CuGa6Mg2 [C2/m, monoclinic] by r2SCAN → hyperbolic window width 0.00 eV, absorptive part ε_2 of the interband dielectric function averaged from 800 to 2500 nm 68
Al2CaPdPt [P4/nmm, tetragonal] by r2SCAN → C11 128 GPa, C12 80.0 GPa, C13 103 GPa, C33 134 GPa, C44 33.5 GPa, C66 15.3 GPa
In2LaMg4 [P42/mnm, tetragonal] by r2SCAN → mean Bader atomic volume of lanthanum 27.3 Å3, mean Bader atomic volume of magnesium 11.3 Å3, mean Bader atomic volume of indium 52.6 Å3
C5H9N2O8Tm [C2221] by r²SCAN+rVV10 → m_h* along c 2.3 m_0, hole effective mass along b 14 m_0, hole effective mass along [100] 25 m_0
Ga3GePtRhSc3 [P-6, hexagonal] by r2SCAN → dip position in the reflection spectrum 420 nm, reflectance R(λ_dip) 45 %
As4Ni4Ti2Zr [Pm, monoclinic] by r2SCAN → mean Bader charge on zirconium atoms 1.62 e, mean Bader charge on titanium atoms 1.44 e, mean Bader charge on nickel atoms -0.17 e, mean Bader charge on arsenic atoms -0.95 e
AlCuGe [F-43m, cubic] by r2SCAN → cell volume per atom 15.8 Å³/atom
AcNaTe2 [R-3m, rhombohedral] by r²SCAN+rVV10 → mean energy of the filled tellurium 5p states measured from the valence band edge -1.27 eV